Calculated properties

Co4Ir2MoTa (Cmmm), -0.75% uniaxial strain along [001] by GGA-PBEsol -> density of states within about 0.2 eV of the Fermi level 0.805 states/eV per atom, spin polarisation near the Fermi level 9.13 %, largest spin moment on one atom 0.145 μB, energy relative to the unstrained cell 0.766 meV/atom, uniaxial stress, positive in tension -2.436 GPa
Pt7CoSi2 (I4/mmm) by GGA-PBEsol -> density of states within about 0.2 eV of the Fermi level 0.746 states/eV per atom, spin polarisation near the Fermi level -47.72 %, largest spin moment on one atom 2.092 μB, magnetocrystalline anisotropy (positive for an easy axis) 0.086 meV/atom, magnetocrystalline anisotropy per volume (positive for an easy axis) 0.929 MJ/m³, orbital moment of the most magnetic element -0.020 μB
CuPdCa2P2 (P-6m2), +2% biaxial strain in the (0001) plane by OFR2 -> density of states within about 0.2 eV of the Fermi level 0.309 states/eV per atom, energy relative to the unstrained cell 10.55 meV/atom, mean in-plane stress, positive in tension 4.545 GPa
Sr2LaSnO (P4/mmm) by PBEsol+U -> density of states within about 0.2 eV of the Fermi level 0.484 states/eV per atom
AlMoV2 (P42/mmc) by LDA -> density of states within about 0.2 eV of the Fermi level 1.266 states/eV per atom
ScLaP2 (R-3m) by HSE -> density of states within about 0.2 eV of the Fermi level 0.057 states/eV per atom
RhRuTi4 (P4/mmm) by MS2 -> density of states within about 0.2 eV of the Fermi level 0.728 states/eV per atom
Y3Zn2Ga (P-3m1), +0.8% biaxial strain in the (0001) plane by HSE -> density of states within about 0.2 eV of the Fermi level 0.597 states/eV per atom, energy relative to the unstrained cell 1.524 meV/atom, mean in-plane stress, positive in tension 1.218 GPa
PtSnWS6 (P3m1), on the lattice of VSnPtS6 by r2SCAN+rVV10 -> density of states within about 0.2 eV of the Fermi level 0.178 states/eV per atom
A15 PtV3 (Pm-3n), -1% uniaxial strain along [111] by r²SCAN -> density of states within about 0.2 eV of the Fermi level 1.365 states/eV per atom, energy relative to the unstrained cell 1.007 meV/atom, uniaxial stress, positive in tension -2.413 GPa
Al3CuCo3Ru (P4mm) by r2SCAN+rVV10 -> density of states within about 0.2 eV of the Fermi level 0.522 states/eV per atom, spin polarisation near the Fermi level -36.03 %, largest spin moment on one atom 1.996 μB
Au2BeGeO4 (I-4) by TASK -> density of states within about 0.2 eV of the Fermi level 0.337 states/eV per atom
Co2NpGe2 (I4/mmm) by r2SCAN+SOC -> density of states within about 0.2 eV of the Fermi level 0.908 states/eV per atom, largest spin moment on one atom 3.545 μB, largest orbital moment on one atom, in size 1.640 μB
ReMnPb2O6 (Fm-3m) by r2SCAN-L -> density of states within about 0.2 eV of the Fermi level 0.742 states/eV per atom, spin polarisation near the Fermi level 53.90 %, largest spin moment on one atom 3.586 μB
Au2CdZn (P4/mmm), started as P4/mmm by vdW-DF3-opt2 -> density of states within about 0.2 eV of the Fermi level 0.238 states/eV per atom, mean Fermi velocity 12.93 10⁵ m/s
NbMgSr2O6 (C2/m) by GGA-PBEsol -> density of states within about 0.2 eV of the Fermi level 0.717 states/eV per atom